Mg$_{2}$NiGe in #194 by r2SCAN => states at the Fermi level per eV per atom of its element (Ni 3d) 0.45, states at the Fermi level per eV per atom of its element (Ge 4s) 0.025, states at the Fermi level per eV per atom of its element (Ge 4p) 0.49
SrLa2Mg9 in R-3m by r2SCAN => states at the Fermi level per eV per atom of its element (Sr 4d) 1.08, states at the Fermi level per eV per atom of its element (La 5d) 1.96, states at the Fermi level per eV per atom of its element (La 4f) 0.15
Ca$_{3}$Au$_{5}$Zn$_{6}$ in #59 by r2SCAN => states at the Fermi level per eV per atom of its element (Ca 3d) 0.44, states at the Fermi level per eV per atom of its element (Au 5d) 0.054, states at the Fermi level per eV per atom of its element (Zn 3d) 0.005
Sc3Pt4Zn in P4/mmm by r2SCAN => states at the Fermi level per eV per atom of its element (Sc 3d) 0.43, states at the Fermi level per eV per atom of its element (Pt 5d) 0.17, states at the Fermi level per eV per atom of its element (Zn 3d) 0.005
Ca$_{3}$TaNb$_{3}$N$_{8}$ in #166 by r2SCAN => states at the Fermi level per eV per atom of its element (Ca 3d) 0.13, states at the Fermi level per eV per atom of its element (Ta 5d) 0.14, states at the Fermi level per eV per atom of its element (Nb 4d) 0.72, states at the Fermi level per eV per atom of its element (N 2p) 0.12
Mg5Hg3 in P63/mcm by r2SCAN => states at the Fermi level per eV per atom of its element (Hg 5d) 0.006
EuPt$_{2}$H$_{6}$ in #123 by r2SCAN => states at the Fermi level per eV per atom of its element (Eu 5d) 0.16, states at the Fermi level per eV per atom of its element (Eu 4f) 1.57, states at the Fermi level per eV per atom of its element (Pt 5d) 0.18, states at the Fermi level per eV per atom of its element (H 1s) 0.046
β-ZrNiH in #63 by r2SCAN => states at the Fermi level per eV per atom of its element (Zr 4d) 0.76, states at the Fermi level per eV per atom of its element (Ni 3d) 0.39, states at the Fermi level per eV per atom of its element (H 1s) 0.026
Mg$_{2}$Pd$_{4}$In$_{3}$ in #164 by r2SCAN => states at the Fermi level per eV per atom of its element (Pd 4d) 0.22, states at the Fermi level per eV per atom of its element (In 5s) 0.081, states at the Fermi level per eV per atom of its element (In 5p) 0.44
Au$_{2}$Sb in #12 by r2SCAN => states at the Fermi level per eV per atom of its element (Au 5d) 0.10, states at the Fermi level per eV per atom of its element (Sb 5s) 0.047, states at the Fermi level per eV per atom of its element (Sb 5p) 0.59
Cs$_{2}$PaO$_{4}$ in #139 by r2SCAN => states at the Fermi level per eV per atom of its element (Pa 6d) 0.009, states at the Fermi level per eV per atom of its element (Pa 5f) 0.21, states at the Fermi level per eV per atom of its element (O 2p) 0.32
YHf3Ru4 in R-3m by r2SCAN => states at the Fermi level per eV per atom of its element (Y 4d) 0.14, states at the Fermi level per eV per atom of its element (Hf 5d) 0.17, states at the Fermi level per eV per atom of its element (Ru 4d) 0.18
CoRuIr$_{3}$ in #12 by r2SCAN => states at the Fermi level per eV per atom of its element (Co 3d) 0.94, states at the Fermi level per eV per atom of its element (Ru 4d) 0.95, states at the Fermi level per eV per atom of its element (Ir 5d) 0.73
Sr$_{2}$MnPtO$_{6}$ in #87 by r²SCAN+U => states at the Fermi level per eV per atom of its element (Sr 4d) 0.034, states at the Fermi level per eV per atom of its element (Mn 3d) 0.18, states at the Fermi level per eV per atom of its element (Pt 5d) 0.91, states at the Fermi level per eV per atom of its element (O 2p) 0.27
Y$_{2}$RhGe$_{2}$ in #127 by r2SCAN => states at the Fermi level per eV per atom of its element (Y 4d) 0.65, states at the Fermi level per eV per atom of its element (Rh 4d) 0.37, states at the Fermi level per eV per atom of its element (Ge 4s) 0.013, states at the Fermi level per eV per atom of its element (Ge 4p) 0.15
La$_{4}$RhGa$_{12}$ in #229 by r2SCAN => states at the Fermi level per eV per atom of its element (La 5d) 0.39, states at the Fermi level per eV per atom of its element (La 4f) 0.098, states at the Fermi level per eV per atom of its element (Rh 4d) 0.45, states at the Fermi level per eV per atom of its element (Ga 4s) 0.057, states at the Fermi level per eV per atom of its element (Ga 4p) 0.25